Simulation summary

1. cubic CoSi2 (space group Fm-3m), cleavage fracture on a (111) plane decorated with P_Si substitutional defects, CaF2-type structure, P areal density 2.05 nm⁻² or 1 per 4 in-plane primitive cells, neutral supercell, cut between layers spaced 1.53 Å, Si outermost on both faces: RPBE on rescaled r2SCAN geometries (remark: not checked against measurements) change in rigid work of separation per P atom relative to the pure crystal -0.91 eV, σ_max of the rigid traction–separation curve (estimated at the r²SCAN peak position) 23.8 GPa, relative shift of the maximum traction from the pure-crystal value, estimated at the opening of maximum traction in r2SCAN -5.3 %
2. Cl* on Si-terminated TaSi2(10-12) pre-covered with 9.2 Cl nm⁻², surface cell area 1.53 nm²: rev-vdW-DF2 (remark: the surface itself rearranges; the layer rearranges into a higher form than its reference, and a lower one may exist; an adsorbed state may be short-lived; the layer has a lower arrangement that the search missed; may include a further rebuilding of the surface; the layer is metastable) Bader charge on the adsorbate (net) -0.62 e, Δφ on adsorption 0.04 eV, maximum harmonic vibrational wavenumber of the adsorbate 245 1/cm
3. m-HfO2, As dopant on an O site, net defect charge +5, arsenic displaced on relaxation to a quasi-interstitial position by the empty threefold oxygen site: PBEsol As–O distance (5th nearest O among the neighbors of As and of its original site) 3.27 Å, As–O stretching force constant for the 5th nearest O among the neighbors of As and of its initial site -0.6 eV/Å², As–O distance (6th nearest O among the neighbors of As and of its original site) 3.34 Å, As–O stretching force constant for the 6th nearest O among the neighbors of As and of its initial site 0.0 eV/Å², d(As–Hf) for the 3rd closest Hf neighboring As or its starting site 3.62 Å, k_stretch(As–Hf) for the 3rd closest Hf to As among those adjacent to it or to its initial site 1.2 eV/Å²
4. a 4-atom Nb cluster on graphene, unreacted with the surface: PBEsol (remark: the same calculation in r2SCAN+rVV10 missed its lab check) energy of the heaped or upright form relative to the flat-lying form -0.30 eV
5. (101) surface of α-cristobalite SiO2 with 4.9 Q³ silanols per nm², reaction O-H* + Ta(OMe)5 → O-Ta(OMe)4* + MeOH (first ligand exchange), 1.63 nm² supercell: r2SCAN+rVV10 zero-point vibrational energy (ZPVE) correction to the barrier from the adsorbed state -0.07 eV, zero-point energy of the transition state relative to that of the isolated reactants -0.07 eV, ΔZPE of adsorption prior to reaction 0.00 eV, zero-point contribution to the reaction energy, with reactants and products each at infinite separation -0.02 eV
6. tetragonal Pt2Si (space group I4/mmm), freestanding (001) thin film (t = 0.7 nm), 5 atomic planes, top and bottom surfaces terminated by silicon: PBEsol on rescaled r2SCAN geometries (remark: this method missed its lab check on elements' work functions) Φ 4.96 eV
7. the reaction SiH3N(CH3)2* → N(CH3)2* + SiH3* on Si-terminated NbSi2(10-12) precovered with 3.9 CH3O per nm², 1.53 nm² cell: harmonic transition-state theory on r2SCAN+rVV10//rev-vdW-DF2 (remark: the same calculation in rev-vdW-DF2 missed its lab check on clean surfaces' barriers; only an estimate, as no saddle converged; may be too fast, as any rise to the separated fragments isn't counted; further bonds break past the saddle) common logarithm of the reaction probability per surface collision from the gas phase at 300 °C, layer blocking not included 0.0
8. a 6-layer stack of BN in Ab Bc Ca Bc Ca Bc stacking, sites lettered from the bottom, anions in capitals: optB86b-vdW (remark: not checked against measurements) valence band edge referenced to the upper vacuum level -5.862 eV, CBM energy referenced to the top-surface vacuum level -1.724 eV
9. the reaction RhF6* → RhF5* + F* on Si-terminated MnP-type RhSi(011) (axes b < a < c) precovered with 7.6 I per nm², 1.58 nm² cell: RPBE//rev-vdW-DF2 (remark: the layer rearranges into a higher form than its reference, and a lower one may exist; any barrier to entering the layer is left out) E_a,app (from the gas-phase reactant) -2.37 eV
10. trigonal Ta2C (space group P-3m1), Cr dopant on a Ta site: RPBE on r2SCAN geometries (remark: not checked against measurements) solution energy of Cr relative to bulk Cr and bulk Ta 1.44 eV
11. a-InGaZnO (In:Ga:Zn = 4:1:1), O atom (bonded to 2 In and 1 Ga at 1.84 to 2.14 Å), pristine structure from quench run 7: r2SCAN (remark: such values missed their lab check; a learned potential made the glass) electric quadrupole coupling constant C_Q of the O-17 nucleus 5.30 MHz, electric-field-gradient (EFG) asymmetry η 0.40
12. Tl-doped Si3Ge (P-4m2, 6.25% of Ge sites substituted, 7.5×10²⁰ cm⁻³), ordered alloy, neutral dopants in a periodic supercell, undoped r2SCAN lattice parameters, without SOC: HSE06 on r2SCAN geometries (remark: this method missed its lab check) rigid-band optical mass of the undoped host at the same hole density 0.348 m_e, unscreened plasma frequency ħω_p (rigid-band model of the undoped host, same hole density) 1.73 eV
13. amorphous In-Zn oxide (In:Zn = 2:1), In atom (bonded to 6 O; 3.00 Å from the defect) at interstitial H (charge -1; as a hydroxyl; nearest metals Zn at 2.5 Å, Zn at 2.7 Å, In at 2.7 Å, In at 3.0 Å and In at 3.0 Å): LAK on r2SCAN geometries (remark: such values missed their lab check, which had only other elements; a learned potential made the glass; the structure isn't a minimum in HSE06; it may ionize in a larger cell; metals trap two of the electrons, and in HSE06 such forms are almost never as stable as charge +1; includes a lasting rearrangement of the glass) indium-115 quadrupolar coupling C_Q 148 MHz
14. amorphous In-Ga-Zn oxide (In:Ga:Zn = 2:3:1), Ga atom (bonded to 4 O; 2.29 Å from the defect) at interstitial H (charge -1; as a hydroxyl; nearest metals Ga at 2.3 Å, Ga at 2.3 Å, Ga at 2.7 Å, In at 2.8 Å and In at 2.9 Å): r2SCAN (remark: not checked against measurements; a learned potential made the glass; metals trap two of the electrons, and in HSE06 such forms are almost never as stable as charge +1; without the cell's charged background, about 0.2 eV higher per unit of positive charge; with the core hole its sign may differ) initial-state gallium 1s core-electron binding energy minus its mean value in the film without defects 0.52 eV, change in the atom's initial-state Ga 1s binding energy on introducing the defect 0.41 eV
15. α-BeO, B dopant on a Be site adjacent to an interstitial H atom, in the q = -2 charge state: r2SCAN Bader charge on a single Be atom at 2.6 Å from the defect centre 1.72 e, q_Bader(Be) averaged over 2 atoms 2.7 Å from the defect center 1.72 e, Bader charge on a single O atom at 2.8 Å from the defect centre -1.72 e, q_Bader(Be) averaged over 2 atoms 2.8 Å from the defect center 1.72 e, Bader charge on a single Be atom at 3.0 Å from the defect centre 1.72 e, Bader charge on a single O atom at 3.1 Å from the defect centre -1.73 e
16. freestanding (100)-oriented Hf0.5Zr0.5O2 thin film 6 cation layers thick, cut from the ferroelectric orthorhombic Pca2_1 phase, polar axis c, Hf and Zr in alternate planes, 1×2 cell, bare, doped with 1 La for Hf and 1 F for O per 51 Å² cell, dopants in the second cation layer at the face with the lower vacuum level before doping: one-shot HSE06 on r2SCAN+rVV10 orbitals and geometries (remark: the same calculation in r2SCAN+rVV10 missed its lab check) energy of segregation from the slab's innermost layers (negative when energetically favourable) -0.509 eV per La